Computed values

Ti(0001) with its terrace covered by 7.6 F per nm², etch step *TiF + *F → TiF2(g) (the Ti is an adatom, and takes F from the terrace), 1.19 nm² cell
functional: rev-vdW-DF2//r2SCAN+rVV10
remark: not checked against measurements; its electronic state is in doubt; r2SCAN+rVV10's magnetism here may be an artefact; the initial surface has a lower form; the open-shell product is less sure
ΔEr for forming the separated products: 4.29 eV

clean monoclinic ZrO₂(1̄11) slab, C atom (in C5HF6O2; bonded to H and 2 C) of reacted hexafluoroacetylacetone (enol) (split into C5HF6O2 (on Zr) and H (on O)), coverage 0.75 per nm²
functional: r2SCAN ΔSCF on r2SCAN+rVV10 geometries
remark: not checked against measurements; other products may be lower
C 1s core-level shift (CLS) referenced to C bonded to H and 2 C atoms in gas-phase hexafluoroacetylacetone (Hhfac): -1.48 eV
initial-state part of the C 1s shift (relative to C bonded to H and 2 C in gaseous Hhfac): -0.13 eV
final-state (screening) part of the C 1s shift (relative to C bonded to H and 2 C in gaseous Hhfac): -1.35 eV

non-crystalline InGaZnO₄ with 6.9 surface OH per nm², reaction O-H* + HfCl4 → O-HfCl3* + HCl (first ligand exchange), 1.16 nm² cell
functional: rev-vdW-DF2//r2SCAN+rVV10
remark: r2SCAN+rVV10 missed its lab check on barriers; one patch of a glass that a learned potential made
saddle-point energy relative to the separated reactants: -1.27 eV
barrier for the back reaction of the adsorbed products: 0.26 eV

Ni at the coincidence interface of Ru(0001) with Ti-terminated TiN(111), one solute atom per 1.01 nm², matched at 16:13 surface cells, rotated by 13.9°, TiN strained by 0.3% and 0.3%
functional: r²SCAN
remark: not checked against measurements; an idealized interface, with no sites tried inside the TiN; the conductor would break within itself first
free-surface segregation energy of a substitutional solute in ruthenium, segregated to the Ru fracture surface (negative if bound): -0.40 eV

wurtzite GaN containing 8.33 at.% gadolinium relative to total cations, (0001) film at +3% biaxial strain, one quasi-random Ga44Gd4N48 cell
functional: r²SCAN
remark: the same calculation in r2SCAN+rVV10 missed its lab check
electronic dielectric constant in the basal plane: 5.91
high-frequency dielectric constant parallel to the c axis: 5.86

splitting of an adsorbed C₂H₆ molecule into 2 CH₃ adspecies on Mo(321)
functional: harmonic transition-state theory on optB88-vdW//rev-vdW-DF2
remark: the same calculation in rev-vdW-DF2 missed its lab check on barriers
lg(k_fwd/s⁻¹) at 200 °C: -3.3
lg(k_fwd/s⁻¹) at 300 °C: -0.6
lg(k_fwd/s⁻¹) at 400 °C: 1.4
log10 kb (s⁻¹ per site, unit coverages) at 300 °C: -10.3
log10 of the probability of reaction per surface impingement from the gas at 300 °C: -12.0

otherwise chlorine-covered silicon (001)-(2×1) surface, reaction SiCl2(g) → SiCl2* (addition to dangling bonds; the Si atom bridges the two sites) at the two atoms of one dimer (bare Si and bare Si), 2.36 nm² cell
functional: RPBE//r2SCAN+rVV10
remark: not checked against measurements; one of the step's bonds has already formed
adsorption energy before reaction (negative if bound): -0.69 eV

gaseous GeH3(NHMe), name: (methylamino)germane
functional: ωB97X-D3(BJ)
ZPVE: 2.125 eV

(101) face of alpha-cristobalite SiO₂ carrying 4.9 hydroxyls per square nanometre as single silanols, C atom (in C6H18HfMgN3O; bonded to 3 H and N; one of 6 alike) of the adsorbed product of the step Mg-O-H* + Hf(NMe2)4 → Mg-O-Hf(NMe2)3* + HNMe2 (earlier: MgCp2 binds at O-H and loses Cp as CpH, then H2O replaces the grafted group's Cp with OH, releasing CpH), coverage 0.61 per nm²
functional: r2SCAN on r2SCAN+rVV10 geometries
remark: the product may have lower forms
C Bader charge (ground state): 0.39 e
Bader charge on C in the core-hole state, including the charge of the hole: -0.74 e
adsorbate Bader electron gain in the core-hole state (overstates charge transfer): 0.04
max–min spread in initial-state C 1s chemical shifts among like atoms: 0.47 eV

gaseous bis(tert-butylimido)bis(dimethylamido)tungsten (W(NtBu)2(NMe2)2), W atom (bonded to 4 N), isolated molecule
functional: RPBE ΔSCF on r2SCAN+rVV10 geometries
remark: its lab check passed, but lacked some of these elements; less sure for a transition metal in a compound
XPS chemical shift of W 4f7/2 vs. W bonded to 6 F in WF₆(g): -7.32 eV

ScCu2Si2 (I4/mmm)
functional: PBEsol + Boltzmann transport
remark: the same calculation in r2SCAN missed its lab check
electrical resistivity due to phonon scattering at 673 K, current along a: 22.9 uOhm cm
c-axis phonon-limited resistivity at 673 K: 24.0 uOhm cm
ρph,avg at 673 K (average over directions): 23.3 uOhm cm

*AlClF → *AlCl + *F on the Al/Rh-terminated RhAl(110) facet
functional: RPBE//rev-vdW-DF2
transition-state energy relative to the adsorbed reactant: 0.78 eV

O₂* → 2 O* on Pt(111)
functional: rev-vdW-DF2
stretched O–O distance of the dissociating bond in the transition state: 2.05 Å
imaginary frequency of the transition state (magnitude, rigid slab): 40 cm^-1
Bader charge on the adsorbate in the transition state (net): -1.01 e
ZPE(TS) − ZPE(reactant state): -0.03 eV

reaction Al(N(CH3)2)3(g) + Ir(CH2CHCH2)(CO)3(g) → IrAl(s) + 3 CH3NCH2(g) + 3/2 C2H4(g) + 3 CO(g) + H2(g)
functional: r2SCAN+rVV10//rev-vdW-DF2
remark: this method missed its lab check, putting depositions too far uphill
reaction energy without zero-point or thermal corrections: 4.95 eV
reaction free energy at 200 °C with each gas at 1 bar: -0.27 eV
reaction free energy at 300 °C with each gas at 1 bar: -1.23 eV
reaction free energy at 400 °C with each gas at 1 bar: -2.17 eV

lone aluminum atom on a free-standing one-layer 1T-HfSe₂ membrane with two Se vacancies, one in each face and as near each other as possible
functional: rev-vdW-DF2 on r2SCAN+rVV10 geometries
remark: the same calculation in r2SCAN+rVV10 missed its lab check; the empty opening is metastable
binding energy at the most stable site, relative to the free atom (positive = bound): 2.77 eV
energy of the transition state for crossing the sheet, with the free atom as zero: -2.25 eV
energy at the most stable site relative to an adatom on the pristine sheet: -0.39 eV
ETS for penetration vs. adatom on the pristine sheet: 0.13 eV

hydroxylated bixbyite In2O3(111), with 3.4 bridging OH per nm²
functional: r2SCAN+rVV10
remark: a thin slab's edges, which may be those of its other face
E_VBM vs. vacuum level: -5.77 eV
EC relative to E_vac: -4.00 eV

loss of CO from RuF(CO)₃ to give RuF(CO)₂ in the gas phase
functional: r2SCAN-D4//ωB97X-D3(BJ)
remark: not checked against measurements
D_0: 1.17 eV

gas-phase reaction PhMe → cyclo[CCHCHCHCHCH] + CH3
functional: a collision-limit estimate on CCSD(T)//PBE0-D3(BJ) with Lindemann falloff
remark: not checked against measurements
log₁₀ kub (s⁻¹), upper bound at T = 300 °C and p(N₂) = 100 Pa: -20.7

InP (F-43m) with Te on 3.12% of the P sites (6.1×10²⁰ cm⁻³), periodic array of neutral dopants, at the undoped r2SCAN+rVV10 lattice, no spin-orbit coupling
functional: TASK on r2SCAN geometries
remark: the same calculation in HSE06 missed its lab check
band-filling shift of the absorption edge for as many electrons in the rigid bands of the dopant-free host: 0.810 eV
rigid-band conductivity effective mass of the pure host at the same free-electron density: 0.282 m_e
unscreened ħω_p (undoped host, rigid bands, same electron concentration): 1.73 eV

magnesium–phosphorus neutral-atom pair in isolation, lowest electronic state found, head-on collision, by centre-of-mass energy
functional: scalar-relativistic r2SCAN
remark: not checked against measurements
turning-point distance for a collision energy of 1000 eV: 0.3768 Å
turning-point distance for a collision energy of 3000 eV: 0.231 Å

polar orthorhombic (Pca21) ZrO2 with Lu on 3.12% of the cation sites and Nb on 3.12% of the cation sites, stress-free, one quasi-random Zr30LuNbO64 cell, uniform polarization reversal with oxygen crossing the cation planes, through Pbcm
functional: r2SCAN+rVV10
remark: this method missed its lab check; real films switch at far lower fields
homogeneous-switching coercive field from the path's steepest slope, forward: 13.8 MV/cm
intrinsic coercive field from max. dE/dP along the path, backward switching: 13.9 MV/cm

gas-phase dissociative ionization e⁻ + GeEt2Cl2 → GeEt2Cl + Cl⁺ + 2 e⁻
functional: PBE0-D3(BJ)//ωB97X-D3(BJ)
remark: not checked against measurements
thermochemical onset at 0 K: 17.23 eV

reaction Si(SiH₃)(OH)₂-SiH₃ + H₃PO₄ (Si-Si cleavage, aqueous, Si cluster model), 3 further explicit waters, etchant at 1 mol/L, direct path with no adduct
functional: ωB97M-V/SMD//B3LYP-D4
remark: this method missed its lab check
gas-phase electronic contribution to the activation free energy at 25 °C: -25.7 kJ mol⁻¹
solvation contribution to the Gibbs free energy of activation (implicit solvent, 25 °C): 53.3 kJ mol⁻¹
contribution of the zero-point energy change to the free energy of activation at 25 °C: 5.0 kJ mol⁻¹
thermal enthalpy component of the free energy barrier at 25 °C: -5.1 kJ mol⁻¹
−TΔS‡ at 25 °C: 64.6 kJ mol⁻¹

clean Si(001)-(2×1) surface with Ge as the topmost atomic layer, reaction Bi (second layer) + Ge (top layer) → Bi (top layer) + Ge (second layer) (direct exchange between the top two layers; the two bonded atoms swap places directly, with no adatom or vacancy to help), 2.36 nm² cell
functional: HSE06-D3(BJ)//r2SCAN+rVV10
remark: not checked against measurements; its electronic state is in doubt
activation energy Ea: 0.83 eV
reverse barrier height Eb,rev: 1.91 eV